First-principles data

elementary step RuHCl3* → RuCl3* + H* at the Al/Ru-terminated (110) surface of RuAl by RPBE//rev-vdW-DF2 (remark: this method puts whole depositions too far uphill) -> reaction energy with each species adsorbed separately 0.25 eV
dissociation of SiOC(CH3)(CHC(CH3)(O))* into acac* and Si* on Ir(100), acac: acetylacetonate by RPBE//rev-vdW-DF2 (remark: not checked against measurements) -> reaction energy with each species adsorbed separately -0.05 eV
the reaction H2O* → OH* + H* on Mo(110) precovered with 5.3 Cl per nm², 1.12 nm² cell by r²SCAN+rVV10//rev-vdW-DF2 (remark: not checked against measurements) -> reaction energy with each species adsorbed separately -1.17 eV
splitting of surface-bound HI into hydrogen and iodine adatoms on the (111) face of rhodium already carrying 9.9 CO per square nanometer, surface cell area 1.01 nm² by rev-vdW-DF2 (remark: not checked against measurements; the layer rearranges into a higher form than its reference, and a lower one may exist) -> reaction energy with each species adsorbed separately -0.98 eV
elementary step NiCl2* → NiCl* + Cl* on δ-phase Ni2Si(100) in the b < a < c axis setting (Ni termination) with Si pre-adsorbed at 13.4 per nm², surface cell area 1.05 nm² by r²SCAN+rVV10//rev-vdW-DF2 (remark: this method puts whole depositions too far uphill; the surface itself rearranges; it may split as it lands) -> reaction energy with each species adsorbed separately -0.78 eV
surface decomposition of AlH(CH3)2* to Al(CH3)2* + H* on the Al termination of NiAl(100) by optB88-vdW//rev-vdW-DF2 (remark: this method puts whole depositions too far uphill) -> reaction energy with each species adsorbed separately -0.13 eV
(2×4) mixed-dimer phase of the bare InP(001) surface, reaction Si2H6(g) → SiH3* + SiH3* (dissociative adsorption; SiH3 goes to the P atom and SiH3 to the In atom) at the two atoms of one dimer (bare In and bare P), 2.77 nm² surface cell by rev-vdW-DF2//r²SCAN+rVV10 (remark: not checked against measurements; the path's product lies well above the lowest) -> reaction energy relative to the separated reactants 0.02 eV
step ZrI4* + AlI3* → AlI4* + ZrI3* on ZrAl3(110) (D0_23 structure, Al-terminated) by RPBE//rev-vdW-DF2 (remark: this method puts whole depositions too far uphill) -> reaction energy with each species adsorbed separately 1.00 eV